Formula  Case  Method  Remark  Binding energy E_b of the yttrium 3d5/2 level with respect to the vacuum level of the surface without adsorbates (calibrated to one measured line) [eV]
clean bixbyite Y2O3(111) surface  surface Y atom (bonded to 5 O, and to O of the adsorbate; 0.8 Å below the adsorbate-free surface's top heavy atom; one of 2 alike) beside reacted MeOH (split into CH3O (on Y) and H (on O)), at a coverage of 0.52/nm²  PBEsol ΔSCF on r2SCAN+rVV10 geometries  its lab check passed, but had no case like this; its calibration, in a metal, may not carry over; other products may be lower; less sure for a transition metal in a compound  160.96